Calculated properties

amorphous gallium-zinc oxide (1:2 Ga:Zn), Zn atom (neighbours O at 1.91, 1.95, 1.96 and 2.13 Å; nearest metal Zn at 2.82 Å; 4.65 Å from the defect) at an O vacancy (charge +1; the missing O was bonded to 1 Ga and 2 Zn; nearest metals Ga at 1.6 Å, Zn at 1.9 Å, Zn at 2.1 Å, Ga at 2.9 Å and Zn at 3.4 Å) / LAK on r²SCAN geometries (remark: not checked against measurements; a learned potential made the glass; the isotropic part lacks core polarization; this form is never the stable one in HSE06) / A_iso(⁶⁷Zn) 9.1 MHz / ⁶⁷Zn hyperfine tensor eigenvalue closest to zero 8.4 MHz / zinc-67 principal hyperfine parameter A of intermediate magnitude 8.8 MHz / largest-magnitude principal value of the ⁶⁷Zn hyperfine tensor 10.1 MHz
amorphous gallium-zinc oxide (2:1 Ga:Zn), Zn atom (neighbours O at 1.91, 2.00 and 2.02 Å; nearest metal Ga at 2.70 Å; 3.17 Å from the defect) at an O vacancy holding one H (charge 0; as H on metal; the missing O was bonded to 2 Ga and 1 Zn; nearest metals Ga at 1.8 Å, Zn at 2.0 Å, Ga at 2.4 Å, Ga at 2.6 Å and Zn at 3.2 Å) / r2SCAN meta-GGA (remark: not checked against measurements; a learned potential made the glass; it may ionize in a larger cell; the isotropic part lacks core polarization; this form is never the stable one in HSE06) / A_iso(⁶⁷Zn) 156 MHz / ⁶⁷Zn hyperfine tensor eigenvalue closest to zero 146 MHz / zinc-67 principal hyperfine parameter A of intermediate magnitude 150 MHz / largest-magnitude principal value of the ⁶⁷Zn hyperfine tensor 174 MHz
amorphous gallium-zinc oxide (1:5 Ga:Zn), Zn atom (neighbours O at 1.92, 1.94, 1.98 and 2.21 Å; nearest metal Zn at 2.82 Å; 5.4 Å from the defect) at an O vacancy holding one H (charge 0; as H on metal; the missing O was bonded to 4 Zn; nearest metals Zn at 1.9 Å, Zn at 2.0 Å, Zn at 2.1 Å, Zn at 2.4 Å and Zn at 3.6 Å) / HSE06 on r²SCAN geometries (remark: not checked against measurements; a learned potential made the glass; the isotropic part lacks core polarization; this form is never the stable one in HSE06) / A_iso(⁶⁷Zn) 10.5 MHz / ⁶⁷Zn hyperfine tensor eigenvalue closest to zero 10.0 MHz / zinc-67 principal hyperfine parameter A of intermediate magnitude 10.0 MHz / largest-magnitude principal value of the ⁶⁷Zn hyperfine tensor 11.6 MHz
amorphous Ga-Zn oxide (Ga:Zn = 1:1), Zn atom (neighbours O at 1.93, 1.98, 2.05 and 2.12 Å; nearest metal Zn at 2.60 Å; 4.77 Å from the defect) at an O vacancy holding one H (charge 0; as H on metal; the missing O was bonded to 1 Ga and 2 Zn; nearest metals Ga at 1.7 Å, Zn at 2.0 Å, Zn at 2.1 Å, Ga at 2.9 Å and Zn at 3.3 Å) / HSE06 on r²SCAN geometries (remark: not checked against measurements; a learned potential made the glass; it may ionize in a larger cell; the isotropic part lacks core polarization; this form is never the stable one in HSE06) / A_iso(⁶⁷Zn) 19.2 MHz / ⁶⁷Zn hyperfine tensor eigenvalue closest to zero 18.8 MHz / zinc-67 principal hyperfine parameter A of intermediate magnitude 18.9 MHz / largest-magnitude principal value of the ⁶⁷Zn hyperfine tensor 19.8 MHz
amorphous Ga-Zn oxide (Ga:Zn = 5:1), Zn atom (neighbours O at 1.96, 1.98, 2.01 and 2.03 Å; nearest metal Zn at 3.06 Å; 2.44 Å from the defect) at interstitial H (charge 0; as unbonded H; nearest metals Zn at 2.4 Å, Ga at 2.6 Å, Ga at 2.7 Å, Ga at 2.7 Å and Ga at 2.8 Å) / HSE06 on r²SCAN geometries (remark: a learned potential made the glass; the isotropic part lacks core polarization; this form is never the stable one in HSE06) / A_iso(⁶⁷Zn) -10.7 MHz / ⁶⁷Zn hyperfine tensor eigenvalue closest to zero -10.2 MHz / zinc-67 principal hyperfine parameter A of intermediate magnitude -10.8 MHz / largest-magnitude principal value of the ⁶⁷Zn hyperfine tensor -11.1 MHz
amorphous InGaZnO4, Zn atom (neighbours O at 1.86, 1.94 and 2.02 Å; nearest metal Zn at 2.84 Å; 2.21 Å from the defect) at an O vacancy with one H 3.5 Å away (charge 0; as H on metal; the missing O was bonded to 1 In, 1 Ga and 2 Zn; the metals nearest to the vacant site are Zn at 1.6 Å, Ga at 2.1 Å, Zn at 2.2 Å, Zn at 2.2 Å and Zn at 3.6 Å) / LAK on r²SCAN geometries (remark: not checked against measurements; a learned potential made the glass; the isotropic part lacks core polarization; this form is never the stable one in HSE06) / A_iso(⁶⁷Zn) 51.8 MHz / ⁶⁷Zn hyperfine tensor eigenvalue closest to zero 44.5 MHz / zinc-67 principal hyperfine parameter A of intermediate magnitude 46.6 MHz / largest-magnitude principal value of the ⁶⁷Zn hyperfine tensor 64.1 MHz
amorphous In-Ga-Zn oxide (In:Ga:Zn = 1:1:2), Zn atom (neighbours O at 1.93, 1.96, 2.01 and 2.01 Å; nearest metal Zn at 2.68 Å; 3.13 Å from the defect) at an O vacancy holding one H (charge 0; as H on metal; the missing O was bonded to 1 In and 2 Zn; nearest metals Zn at 1.7 Å, Zn at 2.0 Å, In at 2.3 Å, Zn at 3.0 Å and Zn at 3.1 Å) / LAK on r²SCAN geometries (remark: not checked against measurements; a learned potential made the glass; the isotropic part lacks core polarization; this form is never the stable one in HSE06) / A_iso(⁶⁷Zn) 3.6 MHz / ⁶⁷Zn hyperfine tensor eigenvalue closest to zero 2.9 MHz / zinc-67 principal hyperfine parameter A of intermediate magnitude 3.2 MHz / largest-magnitude principal value of the ⁶⁷Zn hyperfine tensor 4.6 MHz
amorphous indium-zinc oxide (2:1 In:Zn), Zn atom (neighbours O at 1.94, 1.95, 1.99 and 2.00 Å; nearest metal Zn at 2.78 Å; 6.76 Å from the defect) at an O vacancy holding one H (charge 0; as H on metal; the missing O was bonded to 2 In and 2 Zn; nearest metals Zn at 1.8 Å, Zn at 2.1 Å, In at 2.5 Å, In at 2.8 Å and In at 3.1 Å) / HSE06 on r²SCAN geometries (remark: not checked against measurements; a learned potential made the glass; it may ionize in a larger cell; the isotropic part lacks core polarization; this form is never the stable one in HSE06) / A_iso(⁶⁷Zn) 21.6 MHz / ⁶⁷Zn hyperfine tensor eigenvalue closest to zero 20.2 MHz / zinc-67 principal hyperfine parameter A of intermediate magnitude 20.6 MHz / largest-magnitude principal value of the ⁶⁷Zn hyperfine tensor 24.0 MHz